Calculated properties

Q: What does HSE06 give for a substitutional Mo dopant (Mo_C) in diamond (carbon) (charge -1, spin 1/2, about D2d symmetry, nucleus: Mo with 12 C at 1.86 to 2.59 Å, part of the defect and with the most spin) (remark: not checked against measurements)?
A: The quadrupole coupling eQVzz/h of ⁹⁵Mo is -5.12 MHz and the field-gradient asymmetry η is 0.00.